Computed values

Formula	Case	Theory	Remark	Calculated change in the band gap on doping (between the host-like band edges) [eV]
W-doped SnO<sub>2</sub> (P42/mnm, 6.25% of Sn sites substituted, 1.7×10²¹ cm⁻³)	periodic charge-neutral doping, pristine r2SCAN lattice constants, SOC not included	r²SCAN	the same calculation in HSE06 missed its lab check; dopant states pin the Fermi level, so the carrier count is an estimate	0.207
SnO2 (P42/mnm) with Ti on 4.17% of the Sn sites (1.1×10²¹ cm⁻³)	periodic array of neutral dopants, at the undoped r2SCAN lattice, no spin-orbit coupling	LAK on r2SCAN geometries	the same calculation in HSE06 missed its lab check	0.097
3C-SiC crystal (F-43m) with 1.5×10²¹ indium atoms per cubic centimeter incorporated on 3.12% of its carbon sites	periodic charge-neutral doping, pristine r2SCAN lattice constants, SOC not included	r²SCAN	not checked against measurements	0.323
F-43m GaAs containing 8.1×10²⁰ cm⁻³ of Cd_Ga defects (3.7% of Ga sites)	periodic charge-neutral doping, pristine r2SCAN lattice constants, SOC not included	HSE06 on r2SCAN geometries	this method missed its lab check	-0.126
F-43m SiGe containing 7.3×10²⁰ cm⁻³ of Sb_Ge defects (3.12% of Ge sites)	atomically ordered alloy, neutral dopants on a regular lattice, r2SCAN cell of the dopant-free crystal, SOC off	TASK on r2SCAN geometries	the same calculation in HSE06 missed its lab check	-0.032
F-43m InAs containing 5.6×10²⁰ cm⁻³ of Cd_In defects (3.12% of In sites)	periodically repeated neutral impurity, at the pure host's r2SCAN+rVV10 lattice constants, SOC not included	r²SCAN	the same calculation in HSE06 missed its lab check	0.001
2H polytype of WS<sub>2</sub> (P63/mmc) with bromine replacing 6.25% of the sulfur (2.3×10²¹ dopant atoms per cm³)	non-SOC calculation, bulk layered phase, ordered array of charge-neutral dopants, undoped lattice constants from r2SCAN+rVV10	r2SCAN on r2SCAN+rVV10 geometries	the same calculation in HSE06 missed its lab check	-0.198
In<sub>2</sub>O<sub>3</sub> (space group Ia-3) with 6.25% of the In atoms replaced by Sc (1.9×10²¹ cm⁻³)	uncharged dopants in a regular array, each next to 6 oxygen atoms, r2SCAN lattice as before doping, point symmetry 2 at the dopant, SOC ignored	TASK on r2SCAN geometries	the same calculation in HSE06 missed its lab check; another form is close in energy, and other methods may prefer it	0.197